[r²SCAN] HgCdTe₂ (mercury cadmium telluride) (Cm, #8): mean distance from the Te site to its 4 nearest neighbours = 2.843 Å
[HSE06] MgCdHg₂Te₄ (magnesium cadmium mercury telluride) (Pm, #6): mean distance from the Te site to its 4 nearest neighbours = 2.832 Å
[r²SCAN] Cd2Hg2ZnTe5 (Cm): mean distance from the Te site to its 4 nearest neighbours = 2.805 Å
[r²SCAN] MgZn₃Te₄ (magnesium zinc telluride) (Pm, #6): mean distance from the Te site to its 4 nearest neighbours = 2.688 Å
[r²SCAN] CdHg₂In₃Sb₃Te₃ (Cm, #8): mean distance from the Te site to its 4 nearest neighbours = 2.877 Å